Computed values

single-layer NbOI₂ with the NbOI₂ structure, at -2% strain along the halogen-bridged axis with the other axis held, uniform polarization reversal at fixed lattice by HSE06 on r2SCAN+rVV10 geometries (remark: not checked against measurements; not at this method's own saddle) → switching energy barrier 30.35 meV per 8-atom cell